DFT results

formula, space group, system, method, result
orthorhombic NbW, Cmmm, -, r²SCAN+rVV10, average volume per atom 16.6 A^3/atom
trigonal FeCo₆Al₅, P3̄m1, -, r2SCAN meta-GGA, mean formation energy of a set of vacancies 1.43 eV
orthorhombic Na₂ZnI₄, Pnma, neutral zinc-site vacancy, r²SCAN+rVV10, change in net spin moment caused by a single vacancy 0.00 Bohr magnetons
orthorhombic PbIn₂O₅, Cmcm, -, HSE06 hybrid DFT, calculated lowest direct bandgap 1.73 eV; calculated band gap including spin-orbit coupling 1.56 eV
trigonal Sn₃Te₂Se, P3̄m1, -, r²SCAN+rVV10, formation energy -0.34 eV/atom
G-lanthanum disilicate, -, -, r2SCAN meta-GGA, incompressibility 88 GPa
cubic perovskite strontium metasilicate, -, -, HSE06 hybrid DFT, smallest HSE06 direct gap between the first and second conduction bands near the band edge (up to 5 eV) 2.67 eV
Ag18RuN6Se5O18, P3, -, r2SCAN meta-GGA, largest atomic magnetic moment 0.76 Bohr magnetons; saturation magnetic polarisation J_s 0.00 T; FM stabilisation energy against the most favourable competing order -2 meV per magnetic atom
orthorhombic La₃GaSe₂, Fddd, "neutral gallium-site vacancy, Ga-rich", r²SCAN+rVV10, formation enthalpy 1.46 eV
rhombohedral Mg₂TeI₂, R3̄m, -, HSE06 hybrid DFT, calculated lowest direct bandgap 3.14 eV; calculated band gap including spin-orbit coupling 2.02 eV
rhombohedral ScNbNi₂Sn₂, R3m, -, r²SCAN+rVV10, ρ_calc 7.54 g/cm³; decomposition energy ΔE_d (compound minus competing phases) -105 meV per atom; E_coh per atom 5.18 eV/atom
orthorhombic La₂Pd₄Al₃, Cmce, -, r2SCAN meta-GGA, formation energy -0.87 eV/atom